Crystal & Space group & Method & Remark & Energy of mixing from InGaB2As4 and InGaB2P4 in the Cm structure [meV/atom] \\
\hline
triclinic In$_2$Ga$_2$B$_4$As$_5$P$_3$ & P1 & r²SCAN & doubtful: it includes the strain energy of another functional's geometry & -1.741 \\
triclinic InGaB$_2$As$_2$P$_2$ & P1 & r²SCAN & doubtful: it includes the strain energy of another functional's geometry & 13.18 \\